Calculated properties

When α-titanium silicon carbide is calculated with Meep, on r2SCAN, the WGP extinction ratio at 365 nm is 30.8 dB and the wire grid polarizer transmission (365 nm) is 65 %.
We ran r2SCAN on the (321) surface of Zr3Ir (space group I-42m) and found that its E_surf is 1.84 J/m2.
We ran r2SCAN on tetragonal Sc5CN4 (space group I4/m, no. 87) and found that its electrical resistivity due to phonon scattering at 300 K in the direction of highest conductivity (r²SCAN plus any spin-orbit coupling correction) is 10.01 micro-ohm cm.
When rhombohedral InSnBr3 (space group R3c, no. 161) is calculated with r2SCAN+rVV10, the V/N is 33.8 Å^3/atom.